Computed values

* ScCrBr6 (space group P-31c): r2SCAN+U+rVV10 layer exfoliation energy 12.9 meV/Å^2
* Ag6SiO4(SO4) (space group I4_1/amd): r2SCAN bulk elastic modulus 86 GPa
* Sm2Dy3Ge4 (space group P2_1/c): r2SCAN bulk elastic modulus 76 GPa
* WRh5 (space group Cmmm): r2SCAN average volume per atom 14 Å³/atom
* Sr2LuPt7P3 (space group I-4m2): r2SCAN crystal density 12.83 g/cc, E_compound − E_competing phases -48 meV atom⁻¹, cohesion energy 5.57 eV/atom, DOS at EF 0.31 per eV per atom
* Ba3Lu2O6 (space group P4_2/ncm): r2SCAN average volume per atom 18 Å³/atom
* ferroelectric orthorhombic zirconia: Boltzmann equation in r2SCAN fraction of the phonon thermal conductivity carried by interband tunneling at 300 K (r2SCAN BTE) 5.63 %, max/min LTC anisotropy at 300 K (DFT-r2SCAN + BTE) 1.25, κ_lat along the lowest-conductivity axis (T = 300 K, BTE, r²SCAN) 7.78 W/mK, mean phonon Γ/ω (r2SCAN, 300 K) 1.9 %, average lattice thermal conductivity at 300 K from the Boltzmann transport equation with r2SCAN 8.57 W/mK [lab value: ZrO2 (phase not stated): thermal conductivity 1.97 W/(m K)]
* Gd3CuO6 (space group P-1), element: Cu: harmonic phonons (r2SCAN+U, with PBEsol's Born charges) lowest optical phonon frequency at Γ from r2SCAN+U (negative if imaginary) 53 cm^-1, ω_max(Γ) (r2SCAN+U, no LO-TO splitting) 639 cm^-1, r2SCAN+U frequency of the lowest cell-doubling zone-boundary phonon (imaginary modes listed as negative) 45 cm^-1, r2SCAN+U most negative phonon frequency (0 if no imaginary modes) 0 cm^-1, phonon ω_max (r2SCAN+U) 651 cm^-1, r²SCAN+U mean phonon frequency ⟨ω⟩ 312 cm^-1